## O vacancy with added N near the amorphous SiO₂/amorphous InGaZnO₄ interface, 0.7 Å into the amorphous InGaZnO4 from interface 2
HISS results
remark: one site in one model; not checked against measurements
binding energy with respect to atomic N (positive = exothermic binding), q = +1 → +1: 3.87 eV
binding energy with respect to atomic N (positive = exothermic binding), q = 0 → 0: 5.14 eV

## an O vacancy with added N near the interface of amorphous Al2O3 on amorphous InGaZn4O7, 5.2 Å into the amorphous Al2O3 from interface 1
HSE06 results
remark: one site in one model; a nearby site is lower; a lower state of another sort isn't counted; includes a wider rearrangement of the stack; a lower structure may be missing; not checked against measurements
binding energy Eb referenced to an isolated N atom, positive for a bound state, for the Fermi level at the valence band maximum of amorphous InGaZn₄O₇: 0.71 eV
energy required to remove the N atom to a free atom, with the Fermi level at midgap of amorphous InGaZn₄O₇: 1.94 eV
detachment energy of nitrogen as a free atom when the Fermi level lies at the conduction band edge of amorphous InGaZn₄O₇: 3.97 eV

## O vacancy with added N near the amorphous HfO₂/amorphous InGa₃Zn₂O₈ interface, 0.1 Å into the amorphous HfO2 from interface 2
r2SCAN results
remark: one site in one model; the defect moves or rebonds away from this site; a lower structure may be missing; includes a wider rearrangement of the stack; its depth differs with its charge; not checked against measurements
binding energy Eb referenced to an isolated N atom, positive for a bound state, for the Fermi level at the valence band maximum of amorphous InGa₃Zn₂O₈: 3.94 eV
energy required to remove the N atom to a free atom, with the Fermi level at midgap of amorphous InGa₃Zn₂O₈: 2.23 eV

## O vacancy with added N near the amorphous Al₂O₃/amorphous InGaZnO₄ interface, 6.4 Å into the amorphous InGaZnO4 from interface 1
r2SCAN results
remark: one site in one model; not checked against measurements
binding energy with respect to atomic N (positive = exothermic binding), q = 0 → 0: 3.32 eV

## O vacancy with added N near the amorphous Al₂O₃/amorphous InGa₃Zn₂O₈ interface, 0.4 Å into the amorphous Al2O3 from interface 2
HSE06 results
remark: one site in one model; includes a wider rearrangement of the stack; a lower structure may be missing; an unsure charge correction; not checked against measurements
binding energy Eb referenced to an isolated N atom, positive for a bound state, for the Fermi level at the valence band maximum of amorphous InGa₃Zn₂O₈: 7.12 eV
energy required to remove the N atom to a free atom, with the Fermi level at midgap of amorphous InGa₃Zn₂O₈: 4.26 eV